First-principles data

DFT-PBE run on W₂CoPtP₂ (Pmn2₁, No. 31), (001) plane strained biaxially by -1% finished: calculated E_gap = 0.00 eV
revPBE run on MgTiO₃ (R3̄, No. 148), fixed MgSnO₃ cell (remark: doubtful) finished: reciprocal of the direction-averaged inverse hole effective mass = 2.610 m0
PW91 run on ZrWTi₂Si₄ (Pmm2, No. 25) finished: density of states within about 0.2 eV of the Fermi energy = 0.570 states/eV per atom
revPBE run on GeS, two-dimensional (2D) nanosheet, fixed SnS cell finished: ionisation energy = 5.13 eV
DFT-HSE06 run on ordered CaZr₀.₅Ti₀.₅O₃ (P4/mmm, No. 123) finished: calculated E_gap = 3.09 eV
DFT (LDA) run on FeNiB₂ (Amm2, No. 38), uniaxially strained by +2.4% along [010], zero transverse strain finished: density of states within about 0.2 eV of the Fermi energy = 0.547 states/eV per atom, mean carrier speed at the Fermi energy = 2.216 10⁵ m/s, spin polarisation of the electronic states near the Fermi level = -15.60 %, maximum local spin moment = 0.531 μ_B, E_strained − E_unstrained = 5.460 meV per atom, σ_uniaxial (tensile > 0) = 9.196 GPa
DFT-PBE run on PbZnSeTe (P3m1) finished: CBM effective mass = 0.37 m0
DFT-PBE run on ordered GeTe₀.₂₅Se₀.₇₅ (R3m, No. 160) finished: cell volume per atom = 25.1 A^3/atom
DFT-PBEsol run on ordered Ba₀.₅Sr₀.₅TiO₃ (P4/mmm, No. 123), fixed BaSrHf₂O₆ cell (remark: doubtful) finished: reciprocal of the direction-averaged inverse hole effective mass = 1.232 m0
DFT-r2SCAN run on HfF₂I₂ (Cmmm, No. 65) finished: calculated direct band gap = 1.901 eV
DFT-PBEsol run on LaNi3B2 (P6/mmm) (remark: without LO-TO splitting) finished: highest phonon wavenumber at q = 0 (without LO–TO splitting) = 523 cm^-1
DFT-PBE run on CaZn₂S₂Te (Imm2, No. 44) finished: calculated E_gap = 0.64 eV
DFT (LDA) run on Co₂Ni (Cm, No. 8), uniaxial strain ∥ [001]: +3% finished: density of states within about 0.2 eV of the Fermi energy = 0.984 states/eV per atom, spin polarisation of the electronic states near the Fermi level = -69.31 %, maximum local spin moment = 1.711 μ_B
DFT (LDA) run on GaBP₂ (P4̄m2, No. 115) finished: single-crystal elastic constant C44 = 104.4 GPa, Hill-averaged Poisson ratio = 0.212, estimated Vickers hardness (empirical correlation) = 13.16 GPa, vL (polycrystal) = 7.862 km s⁻¹, polycrystalline shear wave velocity = 4.755 km s⁻¹, Debye temperature derived from elastic moduli = 629.8 K
r2SCAN+rVV10 run on NiPSe₃ (R3, No. 146), (0001) plane strained biaxially by -0.75% finished: cell volume per atom = 21.2 A^3/atom
DFT-PBE run on Pb₆SnSe₇ (R3̄, No. 148) finished: Hill shear modulus = 28.88 GPa, Young's modulus (Voigt–Reuss–Hill average) = 71.97 GPa, single-crystal elastic constant C11 = 83.64 GPa, single-crystal elastic constant C12 = 23.21 GPa, single-crystal elastic constant C13 = 34.72 GPa, single-crystal elastic constant C33 = 72.17 GPa
SCAN run on ZnIn₂Se₄ (Aem2, No. 39) finished: CBM effective mass = 0.13 m0
PBE+D3(BJ) run on ordered WS₁.₂₅Se₀.₇₅ (Cm, No. 8) finished: unit-cell edge length a = 25.41 Å, lattice parameter b = 3.199 Å, c-axis lattice parameter = 5.539 Å, density ρ = 8.557 g/cc, ⟨dNN⟩ = 2.439 Å, conventional unit cell angle β = 102.6 °
DFT-PBEsol run on ordered CdSe₀.₂Te₀.₈ (R3m, No. 160), (0001) plane strained biaxially by -2.4% finished: unit-cell edge length a = 4.429 Å, c-axis lattice parameter = 56.63 Å, density ρ = 5.962 g/cc, ⟨dNN⟩ = 2.734 Å, shortest Cd–neighbor distance in the first coordination shell = 2.630 Å, maximum first-shell bond length around cadmium = 2.808 Å
DFT-PBEsol run on La₂Se₂HI (Pmm2, No. 25), (100) plane strained biaxially by +2% finished: maximum first-shell bond length around lanthanum = 2.394 Å, strain along the (100) plane normal = -0.671 %
DFT (LDA) run on Ni (Fm3̄m, No. 225), alternating spin-up and spin-down (001) planes finished: net spin moment = 0.00 μ_B/atom [experimental value: Ni (fcc, Fm-3m): saturation moment per atom = 0.6 μB]
DFT-PBE run on spinel CoRh₂O₄ finished: cell volume per atom = 11.2 A^3/atom
HSE06@PBE run on TlAlZr2O6 (Amm2) finished: calculated direct band gap = 4.098 eV
DFT (LDA) run on LiInPI (R3m) finished: CBM effective mass = 0.40 m0
GW (G0W0@PBE) run on TiSiO₄ (Cmmm, No. 65) finished: calculated E_gap = 2.71 eV
GW (G0W0@PBE) run on LaLuO₃ (P3m1, No. 156) (remark: doubtful) finished: calculated direct band gap = 5.343 eV [experimental value: LaLuO3 (perovskite, Pnma): optical gap = 5.6 eV]
DFT (LDA) run on Na₂HCl (R3̄m, No. 166), (0001) plane strained biaxially by +1% finished: E_strained − E_unstrained = 0.578 meV per atom, half-trace of the in-plane stress tensor (compression negative) = 0.530 GPa
DFT-PBE run on Sr₂NbTiO₆ (P4/mmm, No. 123) finished: cell volume per atom = 12.9 A^3/atom
DFT-PBE run on Ba₂SrTi₃O₉ (Pmm2, No. 25) (remark: doubtful: the cell's symmetry or starting geometry may have kept it from a lower structure) finished: CBM effective mass = 0.65 m0
optB88-vdW run on Ga2YN3 (Immm) finished: formation energy from the elements = -0.71 eV/atom
r2SCAN+D3(BJ) run on Na₂S (P4₂/mnm, No. 136) finished: ⟨dNN⟩ = 2.663 Å, unit-cell edge length a = 6.006 Å, c-axis lattice parameter = 4.396 Å, avg. 1NN shell distance (Na site) = 2.663 Å
DFT-PBE run on PbSrSn₂O₆ (P4/mmm, No. 123) finished: cell volume per atom = 14.0 A^3/atom